Within rev-vdW-DF2, ordered GeS0.25Se0.75 (space group #6) (under uniaxial strain of -0.5% in the [001] direction) is found to have an energy relative to the unstrained cell of 0.121 meV/atom and a uniaxial stress, positive in tension of -0.260 GPa. KNbO3 (space group P4mm) (-2.4% biaxial strain in the (001) plane) was studied in PBE+D3(BJ) (remark: doubtful: it relaxed to a cell whose proportions differ from the given one's by over 8%), where its energy relative to the unstrained cell equals 15.40 meV/atom and its mean in-plane stress, positive in tension equals -7.017 GPa. BiAlCo2 (space group #4) (under uniaxial strain of +1% in the [010] direction) was studied in PBE, where its energy relative to the unstrained cell equals 0.568 meV/atom and its uniaxial stress, positive in tension equals 1.233 GPa. Within PET-MAD-S 1.6 (machine-learned potential), Mo2HfN3 (space group #12) ((010) in-plane biaxial strain of +2.4%) is found to have an energy relative to the unstrained cell of 21.04 meV/atom and a mean in-plane stress, positive in tension of 13.11 GPa. GaInSc2O6 (space group #8) (under uniaxial strain of +0.75% in the [010] direction) was studied in MACE-MPA-0 (machine-learned potential), where its energy relative to the unstrained cell equals 0.356 meV/atom and its uniaxial stress, positive in tension equals 1.240 GPa. ordered In0.5Ga0.5P (space group #156) (under uniaxial strain of -2% in the [1-100] direction) was studied in GFN1-xTB (tight binding), where its energy relative to the unstrained cell equals 2.470 meV/atom and its uniaxial stress, positive in tension equals -1.669 GPa. Within LDA, TiSiN2O (space group #9) ((001) in-plane biaxial strain of -1.2%) is found to have an energy relative to the unstrained cell of 2.244 meV/atom and a mean in-plane stress, positive in tension of -2.104 GPa. Within PET-OMat-S (machine-learned potential), TaNbC2 (space group P-6m2) (+2.25% biaxial strain in the (10-10) plane, other dimensions held) is found to have an energy relative to the unstrained cell of 23.30 meV/atom and a mean in-plane stress, positive in tension of 13.56 GPa. Within PET-OMAD-S (machine-learned potential), In4Li5 (space group #164) (under uniaxial strain of +0.8% in the [11-20] direction) is found to have an energy relative to the unstrained cell of 0.147 meV/atom and a uniaxial stress, positive in tension of 0.319 GPa. MgInAlO4 (space group R3m) (-1% uniaxial strain along [1-100]) was studied in MACE-MPA-0 (machine-learned potential), where its energy relative to the unstrained cell equals 0.580 meV/atom and its uniaxial stress, positive in tension equals -1.604 GPa. InAlO3 (space group R3c) (-1% biaxial strain in the (0001) plane) was studied in PET-OMat-S (machine-learned potential), where its energy relative to the unstrained cell equals 2.843 meV/atom and its mean in-plane stress, positive in tension equals -4.397 GPa. wurtzite SiC (uniaxial ε_[11-20] = -2.25%, ε⊥ = 0) was studied in PET-OMat-S (machine-learned potential), where its energy relative to the unstrained cell equals 8.533 meV/atom and its uniaxial stress, positive in tension equals -11.69 GPa. Within rigid-ion Morse (force field), Mg2SnGeO6 (space group R3) (-1.6% uniaxial strain along [1-100]) is found to have an energy relative to the unstrained cell of 2.265 meV/atom and a uniaxial stress, positive in tension of -4.276 GPa. ordered Si0.5Ge0.5 (space group #119) (under uniaxial strain of +1% in the [110] direction) was studied in MACE-MPA-0 (machine-learned potential), where its energy relative to the unstrained cell equals 0.572 meV/atom and its uniaxial stress, positive in tension equals 0.857 GPa. SnSi5C6 (space group #8) (under uniaxial strain of +1.5% in the [001] direction) was studied in SevenNet-l3i5 (machine-learned potential), where its energy relative to the unstrained cell equals 3.127 meV/atom and its uniaxial stress, positive in tension equals 5.875 GPa. Pb4SnSe5 (space group I4/mmm) (+1.2% biaxial strain in the (001) plane) was studied in SevenNet-l3i5 (machine-learned potential), where its energy relative to the unstrained cell equals 2.930 meV/atom and its mean in-plane stress, positive in tension equals 1.281 GPa.